Formula	Case	Theory	Remark	Result
hydroxylated bixbyite Y2O3(111), with 3.1 bridging OH per nm²	band of the O-H stretch of OH bonded to three Y (2 modes per cell) at the reacting site before the step O-H* + MoO2Cl2 → O-MoO2Cl* + HCl, 1.9 nm² cell	r2SCAN+rVV10	such values missed their lab check in r2SCAN+rVV10	lowest harmonic frequency in the band 3807 1/cm; maximum harmonic wavenumber among the band's modes 3811 1/cm
hydroxylated α-cristobalite SiO2(101) (single silanols, 4.9 OH/nm²)	band of the Si-O stretch of OH bonded to Si (mixed with the bend of OH bonded to Si; motion of the slab's own bonds; the lower in wavenumber of 2 such; 3 modes per cell) at the reacting site before the step O-H* + Hf(MeCp)2Me(OMe) → O-Hf(MeCp)2Me* + MeOH, A_cell = 1.6 nm²	r2SCAN+rVV10	such values missed their lab check in r2SCAN+rVV10	lowest harmonic frequency in the band 890 1/cm; maximum harmonic wavenumber among the band's modes 916 1/cm; harmonic infrared absorption frequency for surface-normal polarisation 913 1/cm; harmonic vibrational frequency (E ∥ surface) 903 1/cm